According to r2SCAN, Zn$_{3}$Au$_{2}$La (P6/mmm) has an electrons per atom (filled shells, La 5d) of 2.7, a band centre from the Fermi level (filled shells, La 5d) of -2.42 eV, an electrons per atom (filled shells, La 4f) of 0.2, a band centre from the Fermi level (filled shells, La 4f) of -2.33 eV, an electrons per atom (filled shells, Au 5d) of 9.7 and a band centre from the Fermi level (filled shells, Au 5d) of -5.08 eV.
According to r2SCAN, La3CoGe3 (C2/m) has an electrons per atom (filled shells, La 5d) of 2.2, a band centre from the Fermi level (filled shells, La 5d) of -1.95 eV, an electrons per atom (filled shells, La 4f) of 0.1, a band centre from the Fermi level (filled shells, La 4f) of -1.47 eV, an electrons per atom (filled shells, Co 3d) of 7.7 and a band centre from the Fermi level (filled shells, Co 3d) of -2.11 eV.